First-principles data

* SnAs2S2Te2 [I-4m2]: LDA (remark: doubtful: it includes the strain energy of another functional's geometry) E_form 0.03 eV atom⁻¹